Calculations on antiperovskite La3InO (space group Pm-3m) with r2SCAN+rVV10, at 300 K with vibrations yield a phonon-corrected volume V at 300 K from the r2SCAN meta-GGA of 26.21 Å3/atom.